Simulation summary

two-atom system of uncharged Co and Mo in free space, lowest-energy state found, with respect to the isolated atoms by scalar-relativistic MP2 (remark: not checked against measurements) -> pair potential V(r) at r = 0.3 Å 7399.2 eV, pair potential V(r) at r = 0.35 Å 4949.3 eV, pair potential V(r) at r = 0.4 Å 3447.8 eV, pair potential V(r) at r = 0.45 Å 2458.1 eV, pair potential V(r) at r = 0.5 Å 1796.3 eV, pair potential V(r) at r = 0.6 Å 996.3 eV
otherwise H-covered Si(001)-2×1, reaction SnCl4(g) → SnCl3* + Cl* (dissociative adsorption) at the two atoms of one dimer (bare Si and bare Si), 2.36 nm² cell by rev-vdW-DF2//r2SCAN+rVV10 (remark: not checked against measurements) -> ΔE_rxn from the separated reactants to the product -3.20 eV
Ta(NtBu)(NEt2)3 adsorbed on bare TiN(100), molecularly adsorbed at 0.56 per nm² by vdW-DF2 (remark: the same calculation in r2SCAN+rVV10 missed its lab check) -> adsorption energy (negative if bound) -0.39 eV
RP Ca3Ti2O7, (001) film at +2% biaxial strain, space group Cmc21, the ideal Ruddlesden-Popper cell's axes a ≤ b by LDA (remark: the same calculation in PBEsol on the r2SCAN+rVV10 structure missed its lab check) -> optical dielectric constant along the a axis 5.35, high-frequency dielectric constant along b 5.35, optical permittivity ε∞ along c 5.21
NiAl (No. 221), free-standing 1.21 nm thick (110) film, 6 atomic layers thick, top surface covered by an ordered hydrogen overlayer at 8.6 atoms nm⁻², T = 300 K, current ∥ [1-10] by r²SCAN (remark: not checked against measurements) -> G_ball/W (ΔEF = -0.2 eV) 10.0 G₀/nm, G_ball/W (ΔEF = -0.1 eV) 10.4 G₀/nm, G_ball/W (ΔEF = +0.1 eV) 11.5 G₀/nm, G_ball/W (ΔEF = +0.2 eV) 11.6 G₀/nm
gaseous CoCl2 by PBE0-D3(BJ) -> Co-Cl internuclear separation (center-ligand) 2.078 Å, IAO partial charge of the central Co atom 1.14 e, net atomic charge of the central cobalt atom by Bader partitioning 1.13 e
am-SiO2 with a surface F concentration of 4.1 at./nm², B atom (in BCl2; bonded to 2 Cl, and to O of the surface) of reacted BCl3 (split into BCl2 (on O) and Cl (on Si)), at a coverage of 0.69/nm² by HSE06 ΔSCF on r2SCAN+rVV10 geometries (remark: its lab check passed, but had no case like this; one small patch, and a learned potential made the glass; the surface is metastable, as it has a lower form; other products may be lower) -> B 1s binding energy (referenced to the vacuum level of the adsorbate-free surface, calibrated to one measured line) 199.63 eV
P21/c-phase Hf0.5Zr0.5O2 doped with vanadium (12.5% of cation sites), charge-balanced by cation vacancies (3.12% of cation sites), relaxed lattice parameters and positions (zero stress), one Zr14Hf13V4O64 SQS, no configurational averaging by HSE06 on r2SCAN+rVV10 geometries (remark: not checked against measurements) -> E_HOMO − E_HOMO(polar Pca2_1 phase), anion-aligned -0.12 eV, conduction-band offset relative to the polar Pca21 phase (anion-aligned) 0.19 eV
bare α-Al2O3(0001), surface Al atom (bonded to 3 O, and to N of the adsorbate; 0.3 Å above the adsorbate-free surface's top heavy atom; one of 2 alike) beside reacted Ta(NMe2)5 (split into C8H24N4Ta (on Al and O) and C2H6N (on Al)), coverage 0.73 per nm² by r2SCAN+rVV10 (remark: other products may be lower) -> minimum Al–O bond length 1.71 Å, d_max(Al–O) 1.73 Å, Al–N(ads) bond length 1.95 Å
β-phase Si3N4 (0001) surface with areal densities of 6.0 NH2/nm² and 6.0 NH/nm², band of the N-H stretch of hydrogen-bonded NH bonded to two Si (one mode per cell) at the reacting site after the step N-H* + SiMe3(NMe2) → N-SiMe2(NMe2)* + CH4, A_cell = 1.5 nm² by r2SCAN+rVV10 (remark: such values missed their lab check in r2SCAN+rVV10; the product may have lower forms) -> harmonic frequency ω 3326 cm^-1, harmonic frequency ω of the deuterated analog (D for H) 2429 cm^-1
self-trapped holes (a peroxide at charge +2) in amorphous In-Zn oxide (In:Zn = 5:1), on atoms within a few Å of an O site at the top of the valence band, originally bonded to Zn at 1.90 Å, In at 2.09 Å, In at 2.22 Å by HISS (remark: a learned potential made the glass; not checked against measurements, and a related check on crystals missed; one site in one model) -> (2+/0) level's depth below the conduction band minimum 1.43 eV, (2+/0) level relative to the valence band maximum 1.50 eV
pseudomorphic Al on clean Ti-terminated TiN(111), film thickness of 3 monolayers by r2SCAN+rVV10 (remark: the slab's magnetism may be an artefact) -> electron work function 4.20 eV, nearest-neighbor distance from the first layer to substrate Ti 2.81 Å, Bader charge per atom in the first layer -0.36 e, absolute Hirshfeld spin moment per atom of the top layer 0.00 μB